Formula	Case	Functional	Remark	Mean length of the stretching bonds [Å]
α-cristobalite SiO2(101) with 4.9 single silanols per nm²	band of the Si-O stretch of OH bonded to Si (mixed with the motion of the slab's own bonds; the higher in wavenumber of 2 such; 2 modes per cell) at the reacting site after the step O-SiMe3* + SiH2Cl2 → O-SiH2Cl* + SiMe3Cl (earlier: SiMe3(NMe2) binds at O-H and loses NMe2 as HNMe2), 1.6 nm² cell	DFT-PBEsol	the product may have lower forms	1.634